Relaxed structures from a DFT study of interstitial Si in ScAl7N8 (Cm)

They can include metastable forms and reference structures, such as a clean host or a free molecule. Learned potentials proposed many of the starting structures, and made any amorphous part.

A periodic cell (Al28N32Sc4Si, net moment 2 μB), relaxed in HSE06 with forces of up to 0.20 eV/Å left:
65
Lattice="-5.0116 6.3218 5.4805 5.0116 6.3218 -5.4805 -5.0257 6.3218 -5.484" pbc="T T T"
Al 0.081 10.994 -8.105
N -0.606 9.415 -7.371
Al -2.422 12.623 -7.361
Al -2.493 9.425 -7.317
N -0.517 12.623 -7.321
Sc 0.086 9.287 -5.465
N 2.182 9.415 -5.455
Al -4.948 9.53 -5.486
N -3.051 9.484 -5.529
Sc -4.946 12.623 -5.475
N -2.878 12.623 -5.525
Al -4.948 15.717 -5.487
N -3.05 15.762 -5.528
Al -0.897 6.302 -5.407
N 2.812 6.302 -4.964
Al -2.382 11.01 -4.677
Al -2.381 14.236 -4.677
N -0.505 11.065 -4.588
Al -2.699 7.969 -4.452
N -5.584 10.984 -4.512
N -5.583 14.263 -4.512
N -0.834 7.857 -4.384
Al 2.835 8.04 -4.361
N -5.313 8.069 -4.429
N -5.313 17.178 -4.429
N -3.032 10.977 -2.893
N -3.031 14.27 -2.893
Al 0.057 11.015 -2.807
Al 0.021 4.739 -2.737
N 1.958 4.687 -2.702
Al 0.019 7.864 -2.736
N 1.957 7.916 -2.702
Al -4.985 11.05 -2.746
Al -4.984 14.197 -2.746
N -3.07 4.694 -2.596
Al -4.931 7.931 -2.624
N -3.072 7.908 -2.596
Al -2.342 12.623 -2.324
Al -7.593 12.623 -1.959
N -0.521 12.624 -2.031
N -0.567 6.301 -1.903
N -5.619 9.509 -1.891
N -5.729 12.623 -1.932
Al -2.386 3.105 -1.82
N -0.493 3.127 -1.83
Al -2.455 6.301 -1.806
Al -7.506 9.5 -1.836
Al -2.388 9.498 -1.821
N -0.494 9.477 -1.83
Si -3.629 12.624 -0.362
Al -4.952 6.301 0.001
N -3.011 6.302 0.02
N -2.83 9.51 0.025
Sc -4.925 9.638 0.015
N -7.918 12.624 -0.017
Sc -0.112 12.623 0.014
Al -2.43 4.719 0.913
N -5.516 7.859 0.893
Al -2.429 7.885 0.913
Al -7.71 10.956 1.028
Al -2.176 10.885 1.119
N -5.845 11.068 1.096
N -3.083 4.702 2.699
Al -4.954 7.91 2.674
N -3.082 7.901 2.699

A periodic cell (Al28N32Sc4Si, charge -1, net moment 1 μB), relaxed in HSE06:
65
Lattice="-5.0116 6.3218 5.4805 5.0116 6.3218 -5.4805 -5.0257 6.3218 -5.484" pbc="T T T"
Al 0.082 10.989 -8.101
N -0.607 9.406 -7.373
Al -2.429 12.623 -7.4
Al -2.496 9.405 -7.317
N -0.523 12.624 -7.331
Sc 0.092 9.258 -5.461
N 2.186 9.418 -5.455
Al -4.949 9.531 -5.491
N -3.056 9.476 -5.546
Sc -4.929 12.623 -5.478
N -2.862 12.623 -5.549
Al -4.949 15.716 -5.492
N -3.057 15.77 -5.547
Al -0.791 6.3 -5.35
N 2.858 6.301 -4.82
Al -2.374 11 -4.701
Al -2.373 14.247 -4.702
N -0.494 11.062 -4.603
Al -2.715 7.96 -4.457
N -5.591 10.989 -4.524
N -5.591 14.258 -4.524
N -0.869 7.885 -4.353
N -5.305 8.087 -4.422
N -5.303 17.16 -4.422
Al 2.831 8.042 -4.346
N -3.031 10.948 -2.951
N -3.031 14.3 -2.951
Al 0.05 11.031 -2.811
Al -4.968 11.057 -2.758
Al -4.968 14.191 -2.758
Al 0.013 4.725 -2.731
N 1.944 4.66 -2.686
Al 0.013 7.878 -2.731
N 1.944 7.943 -2.686
N -3.077 4.698 -2.586
Al -4.93 7.937 -2.621
N -3.076 7.905 -2.587
Al -2.416 12.624 -2.296
N -0.554 12.624 -2.046
N -0.565 6.302 -1.903
N -5.618 9.52 -1.892
Al -7.568 12.624 -1.928
N -5.709 12.624 -1.943
Al -2.393 3.094 -1.833
N -0.501 3.113 -1.827
Al -2.456 6.302 -1.806
Al -7.507 9.519 -1.837
Al -2.393 9.509 -1.833
N -0.501 9.49 -1.829
Si -3.556 12.62 -0.358
Al -4.954 6.302 -0.011
N -3.016 6.302 0.014
N -2.824 9.506 0.025
Sc -4.918 9.669 0.02
N -7.915 12.623 -0.006
Sc -0.149 12.624 0.013
Al -2.436 4.724 0.91
N -5.506 7.864 0.877
Al -2.436 7.879 0.91
Al -7.729 10.963 1.024
Al -2.179 10.882 1.135
N -5.884 11.037 1.129
N -3.083 4.717 2.699
Al -4.961 7.895 2.67
N -3.083 7.886 2.699

A periodic cell (Al28N32Sc4Si, charge -2), relaxed in HSE06:
65
Lattice="-5.0116 6.3218 5.4805 5.0116 6.3218 -5.4805 -5.0257 6.3218 -5.484" pbc="T T T"
Al 0.067 10.98 -8.151
Al -2.416 12.624 -7.671
N -0.594 9.398 -7.376
N -0.502 12.623 -7.368
Al -2.491 9.384 -7.297
N -2.819 12.623 -5.634
Sc 0.124 9.263 -5.467
N -3.057 9.477 -5.526
N 2.191 9.541 -5.467
Al -4.954 9.553 -5.509
Sc -4.868 12.624 -5.541
Al -4.955 15.694 -5.509
N -3.057 15.77 -5.525
Al -0.609 6.302 -5.387
Sc 4.707 6.301 -5.437
Al -2.38 11.028 -4.703
Al -2.38 14.218 -4.703
N -0.5 11.057 -4.601
Al -2.706 7.924 -4.496
N -5.369 8.14 -4.46
N -5.565 11.036 -4.529
N -5.565 14.211 -4.529
N -5.372 17.107 -4.46
N -0.864 7.86 -4.399
Al 2.757 8.124 -4.363
N 2.907 6.302 -4.253
N -3.038 11.005 -2.919
N -3.038 14.241 -2.919
Al -0.02 4.706 -2.75
Al -0.021 7.897 -2.751
Al 0.075 11.032 -2.818
Al -4.964 11.073 -2.759
Al -4.964 14.174 -2.759
N 1.871 4.554 -2.675
Al -4.944 7.945 -2.67
N 1.871 8.05 -2.674
N -3.085 4.688 -2.631
N -3.085 7.915 -2.631
Al -2.355 12.623 -2.19
N -0.495 12.623 -2.066
N -0.597 6.301 -1.938
N -5.606 9.527 -1.896
Al -7.581 12.623 -1.865
N -5.682 12.623 -1.881
Al -2.413 3.088 -1.834
N -0.528 3.103 -1.843
Al -2.489 6.301 -1.828
Al -7.503 9.541 -1.816
Al -2.413 9.515 -1.834
N -0.528 9.5 -1.843
Si -3.317 12.625 -0.121
Al -4.99 6.301 -0.036
N -3.043 6.301 -0.006
N -2.822 9.384 0.013
Sc -4.889 9.661 0.013
N -8.028 12.623 -0.002
Al -2.417 4.78 0.912
Al -2.417 7.824 0.912
N -5.512 7.868 0.879
Al -7.717 11.002 0.985
Al -2.256 10.802 1.117
N -5.875 11.065 1.081
N -3.054 4.74 2.707
Al -4.936 7.893 2.663
N -3.054 7.863 2.707

A periodic cell (Al28N32Sc4Si, charge -3, net moment 1 μB), relaxed in HSE06:
65
Lattice="-5.0116 6.3218 5.4805 5.0116 6.3218 -5.4805 -5.0257 6.3218 -5.484" pbc="T T T"
Al 0.076 10.959 -8.122
N -0.611 9.385 -7.355
Al -2.407 12.584 -7.356
Al -2.513 9.391 -7.284
N -0.525 12.57 -7.315
N -3.219 9.513 -5.576
N 2.245 9.51 -5.503
Sc -4.913 12.592 -5.536
N -2.856 12.598 -5.512
Al -4.957 15.688 -5.514
N -3.055 15.762 -5.506
Sc 0.103 9.212 -5.435
Al -0.709 6.486 -5.325
N 0.916 7.249 -4.842
Al -2.394 10.94 -4.672
Al -2.381 14.226 -4.659
N -0.505 11.043 -4.616
Al -2.987 7.933 -4.5
Al 2.653 7.976 -4.457
N -5.579 11.019 -4.481
N -5.545 14.193 -4.519
N -5.403 8.03 -4.44
N -1.204 8.065 -4.358
N -5.384 17.103 -4.406
Al 0.09 7.774 -2.98
N -3.015 10.935 -2.907
N -3.05 14.23 -2.876
Al 0.016 4.735 -2.789
Al 0.075 10.986 -2.835
N 1.954 4.636 -2.688
N -3.074 4.684 -2.654
Al -4.94 11.081 -2.705
Al -4.979 14.169 -2.745
Al -5.039 7.916 -2.626
N -3.198 7.861 -2.578
N 2.078 7.9 -2.615
Al -2.34 12.585 -2.218
N -0.474 12.615 -2.168
N -0.576 6.3 -1.967
Al -2.405 3.095 -1.855
N -0.523 3.117 -1.9
Al -2.35 9.415 -1.875
N -0.443 9.418 -1.881
N -5.603 9.539 -1.876
Al -7.593 12.603 -1.869
Al -2.48 6.296 -1.846
Al -7.479 9.494 -1.81
N -5.689 12.649 -1.847
Si -3.108 12.345 -0.112
Sc -0.428 12.542 -0.063
Al -0.07 3.196 -0.017
N -3.013 6.248 0.002
Al -4.958 6.285 -0.004
N -2.775 9.286 -0.02
Sc -4.832 9.713 -0.01
N -8.066 12.602 -0.038
N -5.508 7.885 0.848
Al -2.416 4.72 0.925
Al -2.398 7.772 0.909
Al -7.692 11.023 0.958
N -5.833 11.147 1.035
Al -2.219 10.693 1.093
Al -4.929 7.897 2.626
N -3.052 4.692 2.708
N -3.048 7.869 2.692

A periodic cell (Al28N32Sc4Si, charge -4, net moment 2 μB), relaxed in HSE06 with forces of up to 0.11 eV/Å left:
65
Lattice="-5.0116 6.3218 5.4805 5.0116 6.3218 -5.4805 -5.0257 6.3218 -5.484" pbc="T T T"
Al 0.062 10.966 -8.106
Al -2.425 12.607 -7.38
Al -2.503 9.379 -7.264
N -0.611 9.387 -7.337
N -0.536 12.591 -7.315
N -3.187 9.463 -5.543
N 2.272 9.553 -5.502
Sc -4.895 12.578 -5.475
N -2.841 12.621 -5.534
Al -5.002 15.698 -5.459
N -3.089 15.767 -5.52
Al -0.656 6.471 -5.369
N 0.985 7.297 -5.364
Sc 0.157 9.196 -5.442
Al -2.372 10.951 -4.716
Al -2.366 14.251 -4.666
Al 2.578 7.917 -4.561
N -0.495 11.044 -4.64
Al -2.877 7.913 -4.474
N -5.517 14.181 -4.466
N -5.489 7.998 -4.446
N -5.544 11 -4.444
N -5.417 17.118 -4.373
N -1.083 7.996 -4.293
N -2.972 10.945 -2.978
Al 0.073 10.987 -2.858
N -3.023 14.229 -2.876
Al 0.015 4.749 -2.779
Al -0.029 7.858 -2.778
Al -5.043 7.921 -2.653
N 1.924 7.877 -2.708
Al -4.954 14.145 -2.676
N 1.952 4.643 -2.614
N -3.086 4.69 -2.64
N -3.189 7.877 -2.581
Al -4.905 11.049 -2.617
Al -2.266 12.58 -2.274
N -0.41 12.618 -2.192
N -0.506 3.13 -1.887
N -0.596 6.296 -1.896
N -5.661 9.484 -1.89
Al -7.627 12.594 -1.866
N -5.75 12.624 -1.879
Al -2.391 3.097 -1.845
Al -2.497 6.297 -1.813
Al -7.512 9.459 -1.842
Al -2.4 9.476 -1.835
N -0.483 9.469 -1.832
Si -3.173 12.177 -0.242
Sc -0.477 12.537 -0.086
Al -0.067 3.165 0.017
Al -4.964 6.312 0.006
N -3.013 6.253 0.029
N -2.693 9.264 0.007
Sc -4.768 9.801 -0.012
N -8.072 12.622 -0.027
Al -2.368 7.767 0.939
N -5.504 7.905 0.851
Al -2.381 4.725 0.951
Al -7.706 11.039 0.959
Al -2.264 10.709 1.15
N -5.864 11.187 1.069
Al -4.919 7.919 2.615
N -3.07 4.675 2.706
N -3.047 7.88 2.703

A periodic cell (Al28N32Sc4Si, charge -4), relaxed in HSE06 with forces of up to 0.15 eV/Å left:
65
Lattice="-5.0116 6.3218 5.4805 5.0116 6.3218 -5.4805 -5.0257 6.3218 -5.484" pbc="T T T"
Al 0.073 10.967 -8.099
Al -2.434 12.599 -7.398
Al -2.5 9.394 -7.292
N -0.608 9.394 -7.339
N -0.54 12.591 -7.313
N -3.172 9.48 -5.568
N 2.27 9.556 -5.501
Sc -4.907 12.588 -5.473
N -2.855 12.609 -5.543
Al -4.956 15.708 -5.457
N -3.05 15.767 -5.518
Al -0.663 6.468 -5.374
N 0.952 7.304 -5.351
Sc 0.151 9.189 -5.433
Al -2.378 10.942 -4.707
Al -2.381 14.23 -4.663
Al 2.616 7.908 -4.588
N -0.506 11.045 -4.62
Al -2.907 7.922 -4.467
N -5.537 14.204 -4.485
N -5.406 8.018 -4.43
N -5.548 11.007 -4.448
N -5.39 17.111 -4.364
N -1.108 7.994 -4.28
N -2.989 10.925 -2.965
N -3.032 14.218 -2.884
Al 0.007 4.74 -2.751
Al -0.023 7.852 -2.79
Al 0.074 10.985 -2.843
N 1.942 4.642 -2.69
N 1.943 7.882 -2.714
Al -4.966 14.153 -2.684
N -3.073 4.69 -2.64
Al -5.017 7.92 -2.646
Al -4.906 11.085 -2.628
N -3.172 7.886 -2.545
Al -2.256 12.562 -2.281
N -0.404 12.622 -2.189
N -0.51 3.121 -1.881
N -0.592 6.293 -1.895
Al -7.509 9.462 -1.854
N -5.644 9.501 -1.885
Al -7.64 12.599 -1.861
N -5.767 12.635 -1.892
Al -2.395 3.086 -1.839
Al -2.493 6.299 -1.805
Al -2.382 9.498 -1.803
N -0.47 9.457 -1.811
Si -3.133 12.232 -0.261
Sc -0.507 12.518 -0.082
Al -0.043 3.172 0.021
Al -4.963 6.292 0.01
N -3.013 6.254 0.035
N -2.823 9.276 0.029
Sc -4.877 9.728 -0.015
N -8.044 12.614 -0.018
Al -2.392 7.779 0.941
N -5.522 7.879 0.86
Al -2.385 4.723 0.95
Al -7.685 11.044 0.967
Al -2.226 10.713 1.08
N -5.826 11.17 1.076
Al -4.918 7.917 2.626
N -3.07 4.673 2.708
N -3.052 7.884 2.702

A periodic cell (Al28N32Sc4Si), relaxed in HSE06:
65
Lattice="-5.0116 6.3218 5.4805 5.0116 6.3218 -5.4805 -5.0257 6.3218 -5.484" pbc="T T T"
Al 0.093 11 -8.111
N -0.609 9.418 -7.386
Al -2.429 12.624 -7.377
Al -2.496 9.408 -7.305
N -0.517 12.628 -7.326
Sc 4.883 6.305 -5.46
Sc 0.036 9.357 -5.461
N 2.128 9.366 -5.463
Al -4.933 9.518 -5.493
N -3.032 9.467 -5.52
Sc -4.962 12.626 -5.491
N -2.894 12.625 -5.535
Al -4.943 15.727 -5.504
N -3.049 15.777 -5.539
Al -0.771 6.26 -5.393
N 2.845 6.294 -4.792
Al -2.408 11.019 -4.675
Al -2.405 14.24 -4.69
N -0.53 11.098 -4.57
Al -2.646 7.942 -4.469
N -5.611 10.973 -4.545
N -5.614 14.277 -4.547
N -0.772 7.852 -4.413
N -5.32 8.081 -4.426
N -5.314 17.167 -4.427
Al 2.842 8.056 -4.31
N -3.06 10.972 -2.911
N -3.058 14.302 -2.934
Al -4.996 11.045 -2.785
Al 0.057 11.039 -2.793
Al -4.992 14.209 -2.788
Al 0.019 4.721 -2.731
N 1.944 4.661 -2.659
Al 0.032 7.875 -2.74
N 1.953 7.94 -2.668
N -3.064 4.698 -2.596
Al -4.912 7.933 -2.635
N -3.049 7.91 -2.613
Al -2.389 12.647 -2.322
N -0.542 12.629 -2.026
N -0.567 6.303 -1.921
N -5.615 9.512 -1.902
Al -7.559 12.627 -1.938
N -5.685 12.629 -1.939
Al -2.398 3.094 -1.833
N -0.504 3.113 -1.822
Al -2.451 6.303 -1.814
Al -7.505 9.518 -1.833
Al -2.396 9.515 -1.836
N -0.504 9.489 -1.84
Si -3.48 12.576 -0.349
Al -4.963 6.306 -0.008
N -3.025 6.304 0.007
Sc -4.97 9.591 0.026
N -2.872 9.56 0.016
N -7.891 12.618 -0.011
Al -2.454 4.71 0.897
N -5.536 7.837 0.906
Al -2.455 7.894 0.899
Al -7.7 10.964 1.023
N -5.845 11.025 1.108
Al -2.167 10.861 1.187
N -3.075 4.716 2.694
Al -4.955 7.896 2.686
N -3.077 7.894 2.696

A periodic cell (Al28N32Sc4Si, charge +4), relaxed in DD-RSH-CAM with forces of up to 0.17 eV/Å left:
65
Lattice="-5.0116 6.3218 5.4805 5.0116 6.3218 -5.4805 -5.0257 6.3218 -5.484" pbc="T T T"
Al 0.032 11.096 -8.239
N -0.632 9.547 -7.462
Al -2.513 9.519 -7.312
Al -2.442 12.672 -7.281
N -0.531 12.664 -7.317
Sc -3.993 16.954 -6.199
N 1.916 6.4 -5.478
Al -4.999 9.506 -5.464
N -3.066 9.496 -5.461
Sc -0.034 9.5 -5.511
N 2.044 9.485 -5.452
N -2.971 12.713 -5.476
Al 0.028 6.397 -5.446
Sc -5.046 12.707 -5.43
N -5.605 17.518 -4.66
N -5.56 7.838 -4.597
Al 2.519 7.924 -4.567
Al -2.52 11.12 -4.583
N -0.652 7.844 -4.492
Al -2.515 7.926 -4.535
N -5.625 10.972 -4.478
N -0.647 11.173 -4.54
Al -2.385 14.203 -4.497
N -5.782 14.309 -4.419
Al -4.92 7.846 -2.77
N 1.961 7.904 -2.751
Al -4.953 11.104 -2.751
Al -0.178 11.164 -2.833
N -3.072 4.757 -2.693
N 1.951 4.795 -2.679
N -3.06 7.892 -2.739
Al 0.011 7.907 -2.722
N -3.044 11.135 -2.741
Al -5.004 14.289 -2.73
N -3.073 14.264 -2.722
Al 0.062 4.813 -2.639
Al -7.234 9.365 -1.999
N -5.424 9.455 -2.018
N -0.619 6.376 -1.874
Al -2.609 9.514 -1.927
Al -2.449 3.186 -1.794
N -0.542 3.203 -1.795
Al -2.496 6.338 -1.786
Al -7.454 12.699 -1.818
N -5.576 12.665 -1.79
Al -2.543 12.699 -1.794
N -0.595 9.564 -1.746
N -0.557 12.651 -1.64
Al -5.002 6.323 0.009
N -3.08 6.285 0.049
N -7.532 9.543 -0.016
Sc -5.132 9.49 0.033
N -2.908 9.524 0.039
N -8.259 12.554 0.029
Si -0.079 0.111 0.056
Al -1.056 9.454 0.113
Al -2.479 4.714 0.949
N -5.454 11.236 1.045
Al -2.669 11.227 0.995
N -5.502 7.774 1.085
Al -2.661 7.797 1.063
Al -7.269 11.154 1.141
N -3.138 4.708 2.866
Al -4.988 7.93 2.86
N -3.118 7.896 2.861

A periodic cell (Al28N32Sc4Si, charge +3, net moment 1 μB), relaxed in DD-RSH-CAM:
65
Lattice="-5.0116 6.3218 5.4805 5.0116 6.3218 -5.4805 -5.0257 6.3218 -5.484" pbc="T T T"
Al 0.023 11.108 -8.243
N -0.631 9.547 -7.466
Al -2.515 9.516 -7.312
Al -2.445 12.682 -7.282
N -0.535 12.675 -7.31
Sc -4.038 16.897 -6.11
Al 0.032 6.394 -5.451
N 1.916 6.402 -5.48
Al -4.998 9.511 -5.467
N -3.063 9.505 -5.459
Sc -0.041 9.504 -5.51
N 2.038 9.487 -5.464
N -2.966 12.721 -5.473
N -3.242 6.264 -5.426
Si -5.091 6.43 -5.41
Sc -5.044 12.706 -5.435
N -5.562 7.856 -4.606
Al 2.52 7.929 -4.569
Al -2.515 11.127 -4.572
N -5.647 17.572 -4.615
N -0.655 7.84 -4.509
Al -2.522 7.919 -4.541
N -5.626 10.976 -4.49
N -0.645 11.181 -4.536
Al -2.373 14.218 -4.5
N -5.813 14.263 -4.398
Al -4.931 7.858 -2.775
N 1.955 7.912 -2.751
Al -4.964 11.104 -2.754
Al -0.12 11.129 -2.833
N -3.074 4.758 -2.703
N 1.951 4.798 -2.675
N -3.073 7.895 -2.743
Al -0.003 7.919 -2.736
N -3.064 11.142 -2.742
Al -5.016 14.273 -2.725
N -3.075 14.258 -2.725
Al 0.065 4.815 -2.644
Al -7.257 9.396 -1.987
N -5.438 9.46 -2.026
N -0.623 6.379 -1.881
Al -2.588 9.517 -1.934
Al -2.455 3.185 -1.803
N -0.545 3.203 -1.799
Al -2.503 6.344 -1.794
N -0.639 9.545 -1.829
Al -7.486 12.662 -1.802
N -5.593 12.654 -1.782
Al -2.529 12.692 -1.794
N -0.549 12.64 -1.632
Al -5.001 6.325 0.012
N -3.085 6.283 0.037
N -7.451 9.547 -0.001
Sc -5.133 9.494 0.028
N -2.876 9.521 0.04
Al -0.99 9.422 0.101
Al -2.484 4.715 0.952
N -5.441 11.243 1.049
Al -2.631 11.224 0.993
N -5.485 7.773 1.092
Al -2.67 7.798 1.066
Al -7.259 11.161 1.126
N -3.134 4.707 2.827
Al -4.986 7.917 2.87
N -3.12 7.89 2.873

A periodic cell (Al28N32Sc4Si, charge +2), relaxed in DD-RSH-CAM with forces of up to 0.18 eV/Å left:
65
Lattice="-5.0116 6.3218 5.4805 5.0116 6.3218 -5.4805 -5.0257 6.3218 -5.484" pbc="T T T"
Al -0.012 11.021 -8.182
N -0.637 9.45 -7.391
Al -2.51 9.435 -7.299
Al -2.405 12.617 -7.259
N -0.531 12.618 -7.274
N -3.077 9.437 -5.457
Sc -0.007 9.442 -5.477
N 2.081 9.484 -5.503
N -3.016 12.627 -5.485
N -3.055 15.8 -5.471
Al -5.003 15.793 -5.447
Al -2.493 11.045 -4.557
Al -2.488 14.202 -4.564
Al -3.104 7.792 -4.478
Al 2.558 7.941 -4.532
N -5.515 8.006 -4.48
N -5.614 11.006 -4.535
N -0.602 11.116 -4.53
N -5.621 14.29 -4.536
N -5.58 17.244 -4.46
N -0.005 7.677 -4.441
Si -1.16 6.581 -3.812
Al -4.989 11.068 -2.778
N -3.091 11.056 -2.755
Al 0.04 11.102 -2.78
Al -5.001 14.251 -2.777
N -3.095 14.25 -2.758
N -3.118 4.734 -2.722
Al 0.119 4.687 -2.696
N 1.965 4.745 -2.707
N 2.137 7.924 -2.646
Al -5.147 7.971 -2.633
N -3.288 8.003 -2.583
Al 0.32 8.06 -2.618
N -0.639 6.401 -2.114
N -0.625 12.66 -2.063
Al -2.455 12.648 -1.987
Al -2.459 3.164 -1.851
N -0.534 3.171 -1.856
N -5.652 9.589 -1.877
Al -7.51 12.649 -1.85
Al -2.731 6.372 -1.827
Al -2.487 9.51 -1.814
N -0.519 9.51 -1.824
Al -7.485 9.574 -1.809
N -5.532 12.662 -1.84
Al -4.638 12.627 -0.2
Sc -0.06 6.328 -0.066
N -8.26 12.578 -0.147
N -2.78 12.6 -0.057
Sc -0.265 12.598 -0.083
Al -0.011 3.192 0.005
Al -5.004 6.316 0.046
N -3.04 6.324 0.023
N -2.993 9.509 0.02
Sc -5.062 9.556 0.034
Al -2.47 4.728 0.924
N -5.61 7.848 0.938
Al -2.484 7.926 0.932
Al -7.747 11.1 0.892
Al -2.405 10.989 0.976
N -5.621 11.357 1.001
N -3.074 4.754 2.714
Al -4.968 7.887 2.697
N -3.074 7.899 2.729

A periodic cell (Al28N32Sc4Si, charge +1, net moment 1 μB), relaxed in DD-RSH-CAM with forces of up to 0.12 eV/Å left:
65
Lattice="-5.0116 6.3218 5.4805 5.0116 6.3218 -5.4805 -5.0257 6.3218 -5.484" pbc="T T T"
Al 0.076 11.116 -8.192
N -0.751 9.466 -7.624
N -0.55 12.644 -7.355
Al -2.751 9.457 -7.31
Al -2.471 12.646 -7.346
Al -4.625 15.841 -5.67
Sc -0.023 9.394 -5.597
N -2.767 15.877 -5.559
N -3.023 6.309 -5.468
N 2.01 6.32 -5.472
Al 0.037 6.407 -5.489
N -3.066 9.488 -5.461
N 2.064 9.528 -5.464
N -2.932 12.641 -5.52
Al -0.025 12.608 -5.486
Al -5.018 9.503 -5.445
Sc -5.015 12.718 -5.442
Al 2.542 7.934 -4.576
N -5.607 7.964 -4.551
Al -2.457 11.072 -4.573
N -0.585 11.107 -4.561
N -0.64 7.839 -4.485
Al -2.509 7.889 -4.546
N -5.608 11.027 -4.538
Al -2.483 14.199 -4.544
N -5.639 17.075 -4.498
N -4.89 14.473 -4.384
Si -6.149 15.478 -3.827
Al -4.977 7.92 -2.79
Al 0.007 7.88 -2.76
N 1.92 7.884 -2.765
Al -4.977 11.033 -2.79
Al 0.029 11.05 -2.805
N -3.07 11.053 -2.777
N -3.072 4.736 -2.712
Al -0.008 4.81 -2.712
N 1.887 4.762 -2.738
N -3.088 7.909 -2.743
N -2.792 14.199 -2.671
Al -4.645 14.123 -2.423
N -5.64 9.468 -2.079
Al -7.469 9.49 -2.004
N -0.632 6.362 -1.88
N -0.609 12.53 -1.892
N -5.578 12.575 -1.854
Al -2.39 3.184 -1.772
N -0.515 3.21 -1.804
Al -2.508 6.369 -1.812
Al -2.493 9.484 -1.844
N -0.512 9.468 -1.823
Al -7.519 12.626 -1.829
Al -2.441 12.554 -1.821
N -3.257 9.567 -0.151
Sc -5.297 9.562 -0.092
N -3.075 6.372 0.02
Sc -0.064 12.567 0.029
Al -2.474 4.776 0.926
Al -2.705 11.024 0.888
N -5.498 7.814 0.971
Al -3.108 8.023 0.991
Al -7.418 11.164 0.967
N -5.569 11.251 1.008
N -3.092 4.752 2.717
Al -5.165 7.845 2.828
N -3.298 7.826 2.89

A periodic cell (Al28N32Sc4Si, net moment 2 μB), relaxed in DD-RSH-CAM:
65
Lattice="-5.0116 6.3218 5.4805 5.0116 6.3218 -5.4805 -5.0257 6.3218 -5.484" pbc="T T T"
Al 0.085 10.993 -8.11
N -0.607 9.417 -7.375
Al -2.42 12.623 -7.355
Al -2.495 9.424 -7.315
N -0.516 12.623 -7.322
Sc 0.085 9.294 -5.462
N 2.18 9.418 -5.454
Al -4.947 9.525 -5.483
N -3.051 9.483 -5.528
Sc -4.948 12.623 -5.478
N -2.879 12.623 -5.521
Al -4.946 15.721 -5.483
N -3.051 15.764 -5.528
Al -0.895 6.302 -5.407
N 2.811 6.302 -4.959
Al -2.389 11.009 -4.675
Al -2.389 14.238 -4.675
N -0.513 11.073 -4.582
Al -2.687 7.971 -4.453
N -5.585 10.981 -4.515
N -5.586 14.266 -4.515
N -0.83 7.855 -4.384
Al 2.831 8.039 -4.362
N -5.323 8.07 -4.427
N -5.323 17.177 -4.428
N -3.031 10.977 -2.892
N -3.031 14.269 -2.892
Al -4.988 11.049 -2.751
Al 0.062 11.018 -2.805
Al -4.988 14.198 -2.751
Al 0.021 4.739 -2.737
N 1.962 4.686 -2.699
Al 0.021 7.864 -2.737
N 1.962 7.917 -2.699
N -3.069 4.693 -2.601
Al -4.926 7.932 -2.629
N -3.069 7.91 -2.601
Al -2.348 12.623 -2.325
Al -7.59 12.623 -1.959
N -0.529 12.623 -2.038
N -0.57 6.302 -1.908
N -5.619 9.508 -1.894
N -5.731 12.623 -1.935
Al -2.383 3.107 -1.819
N -0.493 3.126 -1.83
Al -2.458 6.302 -1.807
Al -7.506 9.501 -1.835
Al -2.383 9.496 -1.819
N -0.492 9.477 -1.83
Si -3.617 12.624 -0.362
Al -4.952 6.302 0.002
N -3.011 6.301 0.019
N -2.832 9.507 0.027
Sc -4.927 9.631 0.018
N -7.912 12.623 -0.013
Sc -0.115 12.624 0.012
Al -2.429 4.719 0.913
N -5.525 7.852 0.899
Al -2.429 7.884 0.913
Al -7.698 10.954 1.027
Al -2.181 10.886 1.118
N -5.842 11.07 1.096
N -3.08 4.703 2.7
Al -4.95 7.907 2.675
N -3.081 7.9 2.699

A periodic cell (Al28N32Sc4Si, charge -1, net moment 1 μB), relaxed in DD-RSH-CAM with forces of up to 0.11 eV/Å left:
65
Lattice="-5.0116 6.3218 5.4805 5.0116 6.3218 -5.4805 -5.0257 6.3218 -5.484" pbc="T T T"
Al 0.083 10.988 -8.107
N -0.608 9.408 -7.375
Al -2.425 12.623 -7.397
Al -2.497 9.407 -7.317
N -0.52 12.623 -7.331
Sc 0.09 9.266 -5.461
N 2.184 9.418 -5.453
Al -4.948 9.527 -5.488
N -3.056 9.475 -5.545
Sc -4.932 12.623 -5.48
N -2.865 12.623 -5.548
Al -4.948 15.719 -5.489
N -3.057 15.771 -5.546
Al -0.788 6.3 -5.348
N 2.857 6.301 -4.818
Al -2.377 11.001 -4.7
Al -2.376 14.247 -4.7
N -0.499 11.065 -4.599
Al -2.704 7.962 -4.457
N -5.59 10.987 -4.526
N -5.59 14.26 -4.526
N -0.865 7.885 -4.355
N -5.311 8.087 -4.422
N -5.309 17.16 -4.423
Al 2.829 8.038 -4.344
N -3.032 10.949 -2.952
N -3.032 14.298 -2.953
Al 0.051 11.033 -2.809
Al -4.972 11.053 -2.761
Al -4.972 14.194 -2.762
Al 0.01 4.726 -2.731
N 1.944 4.66 -2.685
Al 0.011 7.877 -2.732
N 1.944 7.943 -2.685
N -3.078 4.696 -2.588
Al -4.929 7.938 -2.627
N -3.078 7.907 -2.589
Al -2.414 12.624 -2.303
N -0.554 12.624 -2.046
N -0.57 6.302 -1.905
N -5.619 9.518 -1.894
Al -7.563 12.624 -1.93
N -5.71 12.624 -1.948
Al -2.391 3.094 -1.832
N -0.501 3.113 -1.827
Al -2.46 6.302 -1.807
Al -7.509 9.518 -1.837
Al -2.391 9.509 -1.833
N -0.501 9.49 -1.828
Si -3.546 12.62 -0.357
Al -4.955 6.302 -0.008
N -3.016 6.302 0.015
N -2.825 9.506 0.027
Sc -4.92 9.661 0.019
N -7.909 12.623 -0.005
Sc -0.151 12.624 0.016
Al -2.433 4.723 0.911
N -5.51 7.86 0.881
Al -2.433 7.88 0.911
Al -7.718 10.962 1.024
Al -2.182 10.886 1.137
N -5.879 11.038 1.127
N -3.083 4.717 2.7
Al -4.96 7.893 2.671
N -3.083 7.886 2.699
